compound & space group & system & theory & result \\
\hline
tetragonal Zr$_2$NbGe$_2$ & P4/mbm, no. 127 & - & r2SCAN meta-GGA & mean Zr Bader volume 15.1 Å³; mean Nb Bader volume 20.0 Å³; mean Ge Bader volume 21.1 Å³ \\
tetragonal Ti$_2$NiRu & P4/mmm, no. 123 & - & r2SCAN meta-GGA & nearest-neighbour Ti–Ni distance 2.61 Å; nearest-neighbour Ti–Ru distance 2.64 Å \\
orthorhombic Cd$_2$OS & Pnma, no. 62 & - & r2SCAN meta-GGA & conduction-band effective mass 0.14 m_0 \\
ScIr4Zn8 & I4/mmm & - & r2SCAN meta-GGA & mean atoms-in-molecules (AIM) charge on Sc 1.66 e; mean atoms-in-molecules (AIM) charge on Ir -1.07 e; mean atoms-in-molecules (AIM) charge on Zn 0.33 e \\
BeThN2 & Cmcm & - & r²SCAN shifted to the HSE06 gap & n(0) 2.68; ε$_{inf}$ 7.19; optical constant n at 589 nm 2.84; zero-frequency electronic birefringence Δn(0) 0.169; optical birefringence at 589 nm 0.189; threshold energy for direct absorption of 1 per micrometer 2.53 eV \\
SrNi2Al9 & P6/mmm & - & r2SCAN meta-GGA & hyperbolic bandwidth 0.00 eV; average interband contribution to Im(ε) in the 800–2500 nm range 31 \\
C10H10Cl2O3 & P21 & - & HSE06 hybrid DFT & computed smallest direct band-gap energy E$_g$,dir 5.03 eV; computed band gap including spin-orbit coupling 5.01 eV \\
cristobalite-like GeSe2 & I-42d & - & r²SCAN+rVV10 & K/G 1.64; longitudinal sound velocity v$_L$ 2.97 km/s; v$_t$ 1.72 km/s; average sound velocity 1.91 km/s; Debye temperature (Θ$_D$) 190 K; κ$_{min}$ 0.40 W/(m·K) \\
tetragonal Ni$_{12}$GaAs$_3$ & P4/mmm, no. 123 & - & r2SCAN meta-GGA & L* (CIELAB colour) 85; CIELAB a* -1; CIELAB yellow-blue coordinate b* 10; C*$_{ab}$ 10 \\
tetragonal LaRhCuSn$_2$ & P4/nmm, no. 129 & 119Sn Mössbauer parameters & r2SCAN meta-GGA & average isomer shift relative to CaSnO$_3$ or SnO$_2$ 1.79 mm/s \\
rhombohedral Li$_4$Y$_3$SbS$_8$ & R-3m, no. 166 & 121Sb Mössbauer parameters & r2SCAN meta-GGA & antimony isomer shift referenced to InSb -9.04 mm/s; quadrupole coupling eQV_zz at the Sb site 0.49 mm/s; main component V$_{zz}$ of the EFG tensor at Sb -1.13 ×10²¹ V/m²; asymmetry parameter η of the Sb EFG tensor 0.00 \\
monoclinic ordered AuIn$_{0.5}$Al$_{0.5}$ & P2$_1$/m, no. 11 & - & r2SCAN meta-GGA & Au-5d N(E$_F$) per eV per Au atom 0.060; In-5s N(E$_F$) per eV per In atom 0.099; In-5p N(E$_F$) per eV per In atom 0.27; Al-3p N(E$_F$) per eV per Al atom 0.27 \\
triclinic NiP$_2$O$_7$ & P-1, no. 2 & - & r²SCAN+U & conduction-band effective mass 3.50 m_0 \\
Ba3SmRu2O9 & P63/mmc & 99Ru Mössbauer spectrum & r2SCAN meta-GGA & Ru isomer shift relative to Ru metal -0.06 mm/s; quadrupole coupling eQV_zz at the Ru site -0.76 mm/s; main component V$_{zz}$ of the EFG tensor at Ru -9.86 ×10²¹ V/m²; asymmetry parameter η of the Ru EFG tensor 0.08 \\
Y3GaAl2 & P-3m1 & - & r2SCAN meta-GGA & Y 4d orbital occupancy per atom 2.2; DOS-weighted average of E − E$_F$ over occupied Y 4d states -2.20 eV; Ga 4s orbital occupancy per atom 1.2; DOS-weighted average of E − E$_F$ over occupied Ga 4s states -6.58 eV; Ga 4p orbital occupancy per atom 2.2; DOS-weighted average of E − E$_F$ over occupied Ga 4p states -2.24 eV \\
monoclinic PoCl$_3$F & C2/m, no. 12 & - & HSE06 hybrid DFT & computed smallest direct band-gap energy E$_g$,dir 3.96 eV; computed band gap including spin-orbit coupling 3.24 eV; computed SOC-corrected minimum direct gap 3.26 eV \\